Calculated properties

[optB86b-vdW] monoclinic Mo2 S6 Sb1 Ta1 (space group C2/m, #12): formation enthalpy = -0.9 eV per atom
[DFT-PBE] tetragonal intermetallic Ti4Mo3Zn (space group P4mm, #99): formation enthalpy = -0.1 eV per atom
[DFT (r2SCAN)] triclinic lithium thulium copper oxide (LiTmCu2O4) (space group P-1, #2): formation enthalpy = -2.0 eV per atom
[DFT (r2SCAN)] LiHSe (space group Ama2): formation enthalpy = -0.7 eV per atom
[DFT (r2SCAN)] BaPd2Si2 (space group P4/nmm): formation enthalpy = -0.7 eV per atom
[DFT (r2SCAN)] rhombohedral lead tantalum sulfide (PbTaS2) (space group R-3m, #166): formation enthalpy = -0.9 eV per atom
[r2SCAN+rVV10] monoclinic Ba2 Ge1 Se4 (space group P21/m, #11): formation enthalpy = -1.6 eV per atom
[DFT-PBEsol] tetragonal intermetallic MgPd2Sn2 (space group P-4m2, #115): formation enthalpy = -0.3 eV per atom
[r2SCAN+rVV10] orthorhombic cesium zirconium telluride (CsZr2Te6) (space group Immm, #71): formation enthalpy = -1.0 eV per atom
[DFT (r2SCAN)] La2CF (space group R-3m): formation enthalpy = -1.7 eV per atom
[DFT (r2SCAN)] tetragonal platinum zirconium nitride (PtZr2N2) (space group I4/mmm, #139): formation enthalpy = -1.6 eV per atom
[vdW-DF-cx] trigonal Ba1 Cl2 Na2 Te1 (space group P-3m1, #164): formation enthalpy = -1.8 eV per atom
[DFT (r2SCAN)] hexagonal barium aluminum silicide (BaAlSi) (space group P-6m2, #187): formation enthalpy = -0.5 eV per atom
[r2SCAN+rVV10] CsGeBr2Cl (space group Cmcm): formation enthalpy = -1.3 eV per atom
[DFT (r2SCAN)] Ti2Ni3Pt3 (space group P63/mmc): formation enthalpy = -0.7 eV per atom
[r2SCAN+rVV10] trigonal Ge1 Mg1 Te3 Zn1 (space group P3m1, #156): formation enthalpy = -0.5 eV per atom
[DFT-PBE] orthorhombic potassium gold germanide (K2Au3Ge5) (space group Ibam, #72): formation enthalpy = -0.2 eV per atom
[DFT (r2SCAN)] Hg4Nb3S6 (space group P-62m): formation enthalpy = -0.9 eV per atom
[DFT-PBEsol] cubic actinium indium nitride (Ac3InN) (space group Pm-3m, #221): formation enthalpy = -0.7 eV per atom
[DFT (r2SCAN)] tetragonal lanthanum silver silicide (LaAg2Si2) (space group I4/mmm, #139): formation enthalpy = -0.5 eV per atom
[DFT (r2SCAN)] cubic intermetallic CaCdIn6 (space group Fm-3m, #225): formation enthalpy = -0.2 eV per atom
[r2SCAN+rVV10] In3SbTe2 (space group Immm): formation enthalpy = -0.3 eV per atom
[r2SCAN+rVV10] LiInSn2Se4 (space group C2/m): formation enthalpy = -0.7 eV per atom
[r2SCAN+rVV10] orthorhombic selenious anhydride (SeO2) (space group Pmc21, #26): formation enthalpy = -0.7 eV per atom; vs observed: SeO2 (P42/mbc): formation enthalpy = -225 kJ/mol, or -0.777 eV/atom (298 K)
[DFT (r2SCAN)] cubic intermetallic MgZrRh2 (space group Fm-3m, #225): formation enthalpy = -0.8 eV per atom
[DFT-PBEsol] hexagonal intermetallic LaCuCd (space group P-62m, #189): formation enthalpy = -0.3 eV per atom
[DFT (r2SCAN)] ZrTc2 (space group Fd-3m): formation enthalpy = -0.3 eV per atom
[r2SCAN+rVV10] monoclinic In2 Se2 Te3 (space group C2/m, #12): formation enthalpy = -0.4 eV per atom
[DFT (r2SCAN)] CdZrN2 (space group R-3m): formation enthalpy = -0.9 eV per atom
[DFT (LDA)] tetragonal intermetallic V6CoGa4 (space group P4/mmm, #123): formation enthalpy = -0.2 eV per atom
[r2SCAN+rVV10] monoclinic lithium lead indium selenide (LiPb2InSe4) (space group P2/m, #10): formation enthalpy = -0.8 eV per atom
[DFT (r2SCAN)] orthorhombic As2 Ga2 Si1 (space group Imm2, #44): formation enthalpy = -0.3 eV per atom